DFT results

1. rhombohedral FeF3 (R-3c), (11-20) surface: r2SCAN+U surface energy 0.77 J m⁻²
2. tetragonal HgZnAs4 (P4_1), temperature: 600, bands: hse06, carriers: electrons, doping: 19: phonons at Γ and the response to a field (r2SCAN+rVV10) low-frequency dielectric constant used as input to AMSET 15.0, effective polar-optical-phonon (POP) energy 12 meV